Computed values

- Pt(acac)2/NH₃ thermal ALD process for Pt on Pt(111), doses: 10 Pa for 2 s then 100 Pa for 10 s, with 5 s purges, acac: acetylacetonate: a mean-field microkinetic model on rev-vdW-DF2 (worse than guessing on published processes) (remark: this model missed its lab check; the model has no sink for the precursor's carbon, so any that stays limits growth; the precursor may go on decomposing, so the real window may end far lower; the film may be impure) ALD window start temperature (temperature scan 50 to 400 °C) 300 °C
- rhodium thermal ALD on Rh(100), metal precursor [RhCl(PF₃)₂]2, second reactant O₂, third reactant H₂, doses: 10 Pa for 2 s then 100 Pa for 10 s then 100 Pa for 10 s, with 5 s purges: a mean-field microkinetic model on r2SCAN+rVV10//rev-vdW-DF2 (worse than guessing on published processes) (remark: this model missed its lab check; saturation is unsure, as dense layers rebuild the surface) ALD window start temperature (temperature scan 50 to 400 °C) 50 °C, upper edge of the ALD window within the scanned range of 50 to 400 °C 400 °C
- thermal ALD of Ir on Ir(100) from Ir(C2H4)2(acac), then NH3, doses: 10 Pa for 2 s then 100 Pa for 10 s, with 5 s purges, acac: acetylacetonate: a mean-field microkinetic model on optB88-vdW//rev-vdW-DF2 (worse than guessing on published processes) (remark: this model missed its lab check; the precursor already loosens a ligand as it lands; the model has no sink for the precursor's carbon, so any that stays limits growth; saturation is unsure, as dense layers rebuild the surface; near this end, the cycles swing, perhaps falsely, and their mean is taken) ALD window start temperature (temperature scan 50 to 400 °C) 350 °C
- thermal ALD of Ni on Ni(111) from Ni(tmeda)Cl₂, then N₂H₄, doses: 10 Pa for 2 s then 100 Pa for 10 s, with 5 s purges, tmeda: tetramethylethylenediamine: a mean-field microkinetic model on RPBE//rev-vdW-DF2 (worse than guessing on published processes) (remark: this model missed its lab check; the model has no sink for the precursor's carbon, so any that stays limits growth; the precursor may be bound too weakly, as this method favours another spin; saturation is unsure, as dense layers rebuild the surface) ALD window start temperature (temperature scan 50 to 400 °C) 325 °C